PSbSc2 (#194) by r2SCAN → orbital-resolved DOS at E_F for Sc 3d (eV⁻¹ per Sc atom) 0.32, orbital-resolved DOS at E_F for Sb 5s (eV⁻¹ per Sb atom) 0.001, orbital-resolved DOS at E_F for Sb 5p (eV⁻¹ per Sb atom) 0.19, orbital-resolved DOS at E_F for P 3p (eV⁻¹ per P atom) 0.050
C8H10KNO6S (#2) by r²SCAN+rVV10 shifted to the HSE06 gap → index of refraction at 22° to the b-axis for a wavelength of 589 nm 1.52, refractive index at 589 nm for light polarized at 32° to a 1.75, refractive index at 589 nm at 29° to the c axis 1.88
N4Sc2TaTi (#10) by r2SCAN → average volume of scandium atoms by Bader partitioning 8.6 Å³, average volume of titanium atoms by Bader partitioning 8.1 Å³, average volume of tantalum atoms by Bader partitioning 10.7 Å³, average volume of nitrogen atoms by Bader partitioning 12.2 Å³
Au8Cu2Zn3 (#65) by r2SCAN → real permittivity ε′ at 633 nm -19, dielectric loss factor ε″ at 633 nm wavelength 10
Hf2Pt5Rh (#55) by r2SCAN → volume 15.9 Å^3/atom
F8Sn2V (#12) by r²SCAN+U+rVV10 → electron effective mass m_e* at 15° to [10−1] 30 m_0, electron mass parallel to the b-axis 46 m_0, electron effective mass m_e* at 31° to [101] 48 m_0
Co3F12RuTl2 (#12) by r²SCAN+U → formation enthalpy -2.17 eV/atom
HfZr2NiCu2Al3 (Amm2) by r2SCAN → DOS at the Fermi level 0.44 per eV per atom